DFT results

| Formula | Space group | Case | Theory | Remark | Electron affinity (EA) [eV] | expt. |
|---|---|---|---|---|---|---|
| tetragonal strontium hafnium oxide(100) surface | - | 5.7 Å slab | DFT-PBEsol | - | 1.68 | - |
| monoclinic InLa₂O₆Sc(010) surface | P2₁/c | 8.8 Å slab | WC | - | 2.78 | - |
| Sr3P4 | Fdd2 | (010) surface, 12.9 Å film | optB88-vdW | - | 2.51 | - |
| rhombohedral MgN₂Ru(112̄0) surface | R3m | 8.2 Å slab | DFT-PBEsol | - | 3.56 | - |
| rhombohedral elemental antimony(0001) surface | - | 3.7 Å slab | PW91+SOC | - | 4.22 | - |
| orthorhombic tantalum(V) oxide (Ta₂O₅) | Cmmm | (010) face, 13.0 Å slab | DFT-PBE | - | 4.52 | Ta2O5 (phase not stated): electron affinity 3.3 eV |
| orthorhombic GeSi(100) surface | Pmma | 15.8 Å slab, dangling bonds saturated with H | TPSS | - | 3.66 | - |
| hafnium disulphide (HfS₂) | - | isolated sheet | DFT-PBEsol | - | 5.92 | - |
| trigonal CdMnTe₂(112̄0) surface | P3m1 | 9.0 Å slab | DFT-HSE06 | not the ground state | 3.37 | - |
| Mg2ClBr3 | P2/m | sheet, 1 layer | PBE+D3 | - | 2.34 | - |
| In5N2P2As | I-4m2 | (100) surface, 5.9 Å film | DFT-PBEsol | - | 4.69 | - |
| half-Heusler ScPdSb | F-43m | (110) surface, 8.9 Å film | WC | - | 3.54 | - |